First-principles data

| Compound | System | Functional | Remark | Result |
|---|---|---|---|---|
| 4H-SiC (space group P6₃mc) in which O replaces 2.78% of the C atoms (1.3×10²¹ cm⁻³) | periodic supercell, dopant charge state q = 0, k site next to 4 Si, undoped r2SCAN cell parameters, site point group Cs, SOC not included | LAK on r2SCAN geometries | not checked against measurements; another form is close in energy, and other methods may prefer it | host-core-aligned shift of the valence band maximum (VBM) with doping -0.077 eV; Bloch spectral weight of the VB edge 91 %; O contribution to the valence band maximum 1.1 %; energy shift of the bottom of the conduction band on doping, with the cores of the host atoms lined up -0.034 eV; band-unfolding weight of the CBM state 93 %; O character at the bottom of the conduction band 1.4 % |
| 2H-MoSe2 (P63/mmc) with V on 4.17% of the Mo sites (6.7×10²⁰ cm⁻³) | bulk layered crystal, periodic array of neutral dopants, at the undoped r2SCAN+rVV10 lattice, no spin-orbit coupling | TASK on r2SCAN+rVV10 geometries | not checked against measurements | host-core-aligned shift of the valence band maximum (VBM) with doping 0.088 eV; Bloch spectral weight of the VB edge 95 %; V contribution to the valence band maximum 6.3 %; energy shift of the bottom of the conduction band on doping, with the cores of the host atoms lined up 0.035 eV; band-unfolding weight of the CBM state 98 %; V character at the bottom of the conduction band 1.5 % |
| rutile-phase GeO2 (space group P42/mnm) with 4.17% of the Ge atoms replaced by Ti (1.5×10²¹ cm⁻³) | periodic dopants in charge state q = 0, undoped lattice parameters from r2SCAN, w/o SOC | LAK on r2SCAN geometries | not checked against measurements | host-core-aligned shift of the valence band maximum (VBM) with doping -0.005 eV; Bloch spectral weight of the VB edge 100 %; Ti contribution to the valence band maximum 0.1 %; energy shift of the bottom of the conduction band on doping, with the cores of the host atoms lined up 0.195 eV; band-unfolding weight of the CBM state 92 %; Ti character at the bottom of the conduction band 2.3 % |
| Ge (Fd-3m) with Se on 3.12% of the Ge sites (1.4×10²¹ cm⁻³) | periodic array of neutral dopants, at the undoped r2SCAN lattice, no spin-orbit coupling, conduction band edge taken at L | TASK on r2SCAN geometries | not checked against measurements; its carriers are neither clearly free nor bound | host-core-aligned shift of the valence band maximum (VBM) with doping -0.215 eV; Bloch spectral weight of the VB edge 93 %; Se contribution to the valence band maximum 3.6 % |
| ZnO (P63mc) with Re on 2.78% of the Zn sites (1.2×10²¹ cm⁻³) | periodic array of neutral dopants, at the undoped r2SCAN lattice, site symmetry 1, no spin-orbit coupling | TASK on r2SCAN geometries | not checked against measurements; another form is close in energy, and other methods may prefer it | host-core-aligned shift of the valence band maximum (VBM) with doping -0.055 eV; Bloch spectral weight of the VB edge 81 %; Re contribution to the valence band maximum 0.9 %; valence-band-edge spin splitting ΔEv (minority − majority) 0.022 eV |
| Si:Zn (Fd-3m, 3.12 at.% substitutional, N_Zn = 1.5×10²¹ cm⁻³) | periodic dopants in charge state q = 0, undoped lattice parameters from r2SCAN, w/o SOC | HSE06 on r2SCAN geometries | not checked against measurements | host-core-aligned shift of the valence band maximum (VBM) with doping 0.508 eV; Bloch spectral weight of the VB edge 67 %; Zn contribution to the valence band maximum 11 %; energy shift of the bottom of the conduction band on doping, with the cores of the host atoms lined up 0.142 eV; band-unfolding weight of the CBM state 97 %; Zn character at the bottom of the conduction band 2.6 % |
| N-doped ZnTe (F-43m, 5.6×10²⁰ cm⁻³, 3.12% of Te sites substituted) | ordered doping with neutral centers, lattice parameters constrained to undoped r2SCAN+rVV10 values, excluding spin-orbit coupling | r2SCAN | not checked against measurements | host-core-aligned shift of the valence band maximum (VBM) with doping -0.009 eV; Bloch spectral weight of the VB edge 94 %; N contribution to the valence band maximum 1.3 %; energy shift of the bottom of the conduction band on doping, with the cores of the host atoms lined up -0.458 eV; band-unfolding weight of the CBM state 58 %; N character at the bottom of the conduction band 5.0 % |
| As-doped InP (F-43m, 6.1×10²⁰ cm⁻³, 3.12% of P sites substituted) | ordered doping with neutral centers, lattice parameters constrained to undoped r2SCAN+rVV10 values, excluding spin-orbit coupling | LAK on r2SCAN geometries | not checked against measurements | host-core-aligned shift of the valence band maximum (VBM) with doping 0.018 eV; Bloch spectral weight of the VB edge 100 %; As contribution to the valence band maximum 3.1 %; energy shift of the bottom of the conduction band on doping, with the cores of the host atoms lined up 0.001 eV; band-unfolding weight of the CBM state 100 %; As character at the bottom of the conduction band 1.3 % |
| heavily Sc-doped In2O3 (Ia-3) with 1.56% substitution on the In sublattice (4.8×10²⁰ cm⁻³) | charge-neutral periodic doping, site bonded to 6 oxygen atoms, cell fixed to the undoped r2SCAN lattice, dopant site symmetry 2, no spin-orbit interaction | TASK on r2SCAN geometries | not checked against measurements; another form is close in energy, and other methods may prefer it | host-core-aligned shift of the valence band maximum (VBM) with doping -0.001 eV; Bloch spectral weight of the VB edge 98 %; Sc contribution to the valence band maximum 0.0 %; energy shift of the bottom of the conduction band on doping, with the cores of the host atoms lined up 0.046 eV; band-unfolding weight of the CBM state 99 %; Sc character at the bottom of the conduction band 0.2 % |
| γ-InSe (R3m) with 3.12 at.% of the In sublattice occupied by Ge (5.3×10^20 cm^-3) | bulk, neutral dopants in a periodic supercell, site with 3 Se and 1 In neighbors above the layer midplane (along z), pristine r2SCAN+rVV10 lattice constants, 3m site symmetry, SOC neglected | TASK on r2SCAN+rVV10 geometries | not checked against measurements; another form is close in energy, and other methods may prefer it | host-core-aligned shift of the valence band maximum (VBM) with doping -0.015 eV; Bloch spectral weight of the VB edge 99 %; Ge contribution to the valence band maximum 0.5 %; valence-band-edge spin splitting ΔEv (minority − majority) 0.015 eV |
| Si3Ge (P-4m2) doped with carbon to 1.9×10²⁰ cm⁻³ (1.56% of the germanium sites) | ordered alloy phase, periodic dopants in the neutral charge state, undoped r2SCAN lattice vectors, spin-orbit effects omitted | r2SCAN | not checked against measurements | host-core-aligned shift of the valence band maximum (VBM) with doping -0.004 eV; Bloch spectral weight of the VB edge 98 %; C contribution to the valence band maximum 0.3 %; energy shift of the bottom of the conduction band on doping, with the cores of the host atoms lined up 0.001 eV; band-unfolding weight of the CBM state 98 %; C character at the bottom of the conduction band 0.6 % |
| Sb-doped InAs (F-43m, 5.6×10²⁰ cm⁻³, 3.12% of As sites substituted) | ordered doping with neutral centers, lattice parameters constrained to undoped r2SCAN+rVV10 values, excluding spin-orbit coupling | r2SCAN | not checked against measurements | host-core-aligned shift of the valence band maximum (VBM) with doping 0.033 eV; Bloch spectral weight of the VB edge 98 %; Sb contribution to the valence band maximum 5.7 %; energy shift of the bottom of the conduction band on doping, with the cores of the host atoms lined up 0.043 eV; band-unfolding weight of the CBM state 99 %; Sb character at the bottom of the conduction band 1.1 % |